Simulation summary

1. C2N2S in Cmce, No. 64, on the lattice of C2N2Se: r²SCAN+D4 average electron effective mass 1.48 m0
2. Pt5Cu in P-6m2, No. 187: EAM (force field) bulk modulus K 229 GPa
3. ScAg3As2O8 in C2/m, No. 12: HSE06 calculated energy gap 2.68 eV
4. NbSn in I4/mmm, No. 139: PBEsol DOS within ~0.2 eV of EF 0.747 states/eV per atom, avg. Fermi velocity vF 3.666 10⁵ m/s
5. TlCdCrBr6 in P312: r²SCAN+SOC largest atomic spin magnetic moment 3.016 μ_B, magnitude of the largest atomic orbital magnetic moment 0.012 μ_B
6. Pb2SiC in R3m: OFR2 V/N 21.3 Å3/atom
7. Rh2Al2Sn in P-3m1, No. 164: r²SCAN+SOC V/N 16.7 Å3/atom
8. Mn2P in P6_3/mmc, No. 194: PET-OMat-S (machine-learned potential) bulk modulus K 157 GPa